First-principles data

optPBE-vdW gives trigonal GaAl2BP4 (No. 156) (biaxially strained by +0.5% in the (0001) plane) a computed energy gap of 0.74 eV. PET-OMat-S+D3(BJ) (machine-learned potential) predicts that monoclinic MgVAsO2F8 (No. 8) (in the MgNbVO2F8 lattice) (remark: without LO-TO splitting) has a top zone-centre optical mode of 1077 1/cm. PBEsol+DMFT predicts that hexagonal Ti2S (No. 194) (in the Zr2S lattice) has a largest long-lived d-shell local moment in the paramagnetic state of 0.240 Bohr magnetons, a largest equal-time local magnetic moment of any d shell of 1.672 Bohr magnetons and a mass enhancement m*/m of 1.344. LDA gives tetragonal YScV2O8 (No. 82) a relative permittivity εr (electronic contribution, averaged over directions) of 5.671, a n∞ (orientational average) of 2.381 and a birefringence n∥ − n⊥ relative to the optic axis of -0.131.